Calculated properties

## AuRbSe2O8 (P-1)
r²SCAN results
orientationally averaged effective hole mass (harmonic average): 2.554 m0
highest phonon frequency at q = 0 for the cell used in the calculation: 969.7 cm-1

## Be4CdS4Se (R3m)
HSE results
calculated minimum direct band gap: 1.796 eV

## Zn2Cd3S3Te2 (R3m)
HSE results
conduction-band effective mass: 0.15 m0

## TcRbF6 (Fm-3m), +3% (110) biaxial strain
WC results
strain energy: 2.549 meV per atom
average in-plane stress (σxx + σyy)/2 (tensile > 0): 0.471 GPa

## Mn2SrAs2 (P-3m1)
HISS results
remark: not the ground state; doubtful: it relaxed to a cell whose proportions differ from the given one's by over 8%
mean atomic volume: 24.7 Å^3/atom

## Mo5W2Al (I4/mmm)
optB88-vdW results
electronic density of states near the Fermi level (within about 0.2 eV): 0.713 states/eV per atom

## NbSe2Br2 (C2/m)
rVV10 results
remark: without LO-TO splitting
highest Γ-point phonon frequency: 321 cm-1

## AlGaSc2N4 (P4/mmm)
GGA-PBEsol results
conduction-band effective mass: 0.30 m0